DFT results

- TaTi3C2Ge2 (Pmm2): DFT-r2SCAN reflectivity at 589 nm 47.04 %, refractive index at 589 nm 3.610, absorption index k at 589 nm 2.452, refractive index at 193 nm 1.612, absorption index k at 193 nm 2.418
- AcAgSeO6 (P312): rMS-RPBEl reflectivity at 589 nm 24.15 %, refractive index at 589 nm 1.620, absorption index k at 589 nm 1.296, refractive index at 193 nm 2.112, absorption index k at 193 nm 0.358
- Mn4CoAl5 (P4/mmm), -0.5% (001) biaxial strain: DFT-PBEsol reflectivity at 589 nm 51.27 %, refractive index at 589 nm 2.431, absorption index k at 589 nm 2.861, refractive index at 193 nm 2.233, absorption index k at 193 nm 2.564
- ZrTa2Al4 (I4/mmm): AM05 reflectivity at 589 nm 52.93 %, refractive index at 589 nm 3.475, absorption index k at 589 nm 3.083, refractive index at 193 nm 1.706, absorption index k at 193 nm 2.801
- K2PdTe2 (Cmc21): revPBE0 (remark: doubtful) reflectivity at 589 nm 21.09 %, absorption index k at 589 nm 0.000
- MgCd3Se2Te2 (Cmmm): DFT-r2SCAN reflectivity at 589 nm 34.14 %, refractive index at 589 nm 3.785, refractive index at 193 nm 1.337, absorption index k at 193 nm 1.857
- CrMo3C2N2 (P-6m2): DFT-r2SCAN reflectivity at 589 nm 58.66 %, refractive index at 589 nm 3.627, refractive index at 193 nm 2.295
- MgVO3 (Cmcm), -3% (010) biaxial strain: OFR2 reflectivity at 589 nm 16.34 %, refractive index at 589 nm 2.184, absorption index k at 589 nm 0.552, refractive index at 193 nm 2.095, absorption index k at 193 nm 1.010